HgReCl6 (R-3), (10-14) slab by r2SCAN+rVV10 → surface energy 0.29 J/m2
Al2SiTe (I-42d) by r2SCAN+rVV10 → density 3.32 g/cm³, energy above competing phases 41 meV/atom, cohesive energy 3.88 eV/atom
Mg2Ti(CN2)N2 (Pm), without spin polarization by r2SCAN+rVV10 → formation energy -1.16 eV/atom
MgIrAs2Se6 (Pca21) by r2SCAN+rVV10 → theoretical least direct gap 0.69 eV
Cu2W4O13 (C2/m) by HSE → volume 13.7 Å³/atom
Pt2InGe (Pmmn) by r2SCAN+rVV10 → magnetic moment 0.00 μB/atom
NiPd3 (Cmmm) by r²SCAN → volume 14.1 Å³/atom
NiTe7O15 (P1) by r2SCAN+rVV10 → magnetic moment 0.00 μB/atom
BaYO(BO3) (Pnma) by r²SCAN → formation energy -3.25 eV/atom
Cs3SbTe4 (I-43m), (110) slab by r2SCAN+rVV10 → ionization potential 3.61 eV
Pd3Si (Pnma) by r²SCAN → bulk modulus 175 GPa
BaSO4 (P42/mcm) by HSE → theoretical least direct gap 6.38 eV, theoretical band gap with spin-orbit coupling 6.14 eV
Ru3O8 (Pmna) by r²SCAN → bulk modulus 190 GPa
V9Cr3Ni4 (P-42m) by GGA-PBEsol → bulk modulus 214 GPa
Zr3Ti2Fe2Pd4Sn5 (P4_2/nmc) by GGA-PBEsol → largest atomic moment 1.16 μB, magnetisation 0.00 T, size of the spin polarisation at Fermi level 0.00 %, lead of parallel spins over the best other order -12 meV per magnetic atom
Ni2TiS4 (Cm) by r²SCAN → magnetic moment 0.00 μB/atom
NaLaV2O6 (Fm-3m) by r²SCAN → bulk modulus 209 GPa
Cu3MgO4 (Pmm2) by r2SCAN+U → magnetic moment 0.00 μB/atom
FeHfNS2 (P-3m1) by r2SCAN+rVV10 → volume 16.1 Å³/atom
Zr2CuSi (P4_2/nmc) by r²SCAN → formation energy -0.61 eV/atom
SrCoSb2S5 (P4/mbm) by r²SCAN → formation energy -0.64 eV/atom
YZrFe3Al (P6_3mc), double counting: fixed, bands: pbesol, kelvin: 600 by PBEsol+DMFT at 600 K with a fixed double counting, paramagnetic → paramagnet's gap by DMFT 0.0 eV, mass enhancement by DMFT 2.96, electronic heat capacity coefficient γ by DMFT, per formula unit 140.1 mJ/(mol K²), paramagnet's largest lasting local moment along one axis by DMFT 1.25 μB, largest instantaneous local moment along one axis by DMFT 2.14 μB
CoF3 (cobalt trifluoride) (C2/c) by r2SCAN+U → density 3.42 g/cm³, energy above competing phases 15 meV/atom [lab value: CoF3 (phase not stated): density = 3.88 g/cm³ (hexagonal crystals)]
MnAlO3 (P-1) by r2SCAN+U → bulk modulus 211 GPa
PtWSe4 (C2/m) by r2SCAN+rVV10 → magnetic moment 0.00 μB/atom
CaMn2Co5 (P6_3/mmc) by r²SCAN → density 6.55 g/cm³, energy above competing phases 210 meV/atom, cohesive energy 3.92 eV/atom, states at Fermi level 0.62 per eV per atom
NiHf2Te2 (P-3m1) by r2SCAN+rVV10 → formation energy -0.47 eV/atom
K6CaSi8 (Pa-3), no spin by r²SCAN → theoretical band gap 2.11 eV
Zn2HfO4 (Cc) by r²SCAN → theoretical band gap 1.69 eV
SrLaGe3 (I-42d) by r²SCAN → shear modulus 30 GPa, Young's modulus 76 GPa
LiFeP2O7 (P21) by r2SCAN+U → bulk modulus 67 GPa
Nb3Mn3ZnSi2 (Pnma), (021) slab by r²SCAN → work function 3.82 eV